1. ordered Mg0.125Zn0.875Se (F-43m), Fe_i, ordered phase of the alloy: hybrid DFT (HSE06) distance from the Fe atom to its nearest neighbour, Se (charge +2) 2.44 Å, distance from the Fe atom to its nearest neighbour, Se (charge +1) 2.38 Å